formula  space group  case  method  remark  net spin magnetic moment per cell [Bohr magnetons]  largest atomic spin magnetic moment [Bohr magnetons]
trigonal HfS2Se2Zr  P-3m1, No. 164  neutral hydrogen at an interstitial site, 24-atom cell  DFT (LDA)  doubtful  0.218  0.032
rhombohedral O3TiV  R-3, No. 148  hafnium atom occupying a vanadium lattice site, 1 in 8  DFT-PBE  -  1  1.928
Hf3SnS8  P-3m1  neutral Hf vacancy (site 2 of 2), 36-atom cell  PBE+D3(BJ)  doubtful: the moment doesn't fit the electron count, so bands are partly filled on this k-mesh  2.125  0.197
tetragonal AgCuGa2Se4  I-4, No. 82  palladium atom occupying a copper lattice site, 1 in 4  DFT (LDA)  -  0.990  0.434